- Cu (#225), interstitial B paired with interstitial C, supercell with 108 lattice sites: RPBE on rescaled r²SCAN geometries (remark: not checked against measurements; the lone B has another site of nearly the same energy; only an order of magnitude, with no vibrational entropy) base-10 logarithm of the mass-action constant for pair formation at 100 °C (dilute solution, concentrations per host atom) 5.5, base-10 logarithm of the mass-action constant for pair formation at 400 °C (dilute solution, concentrations per host atom) 3.6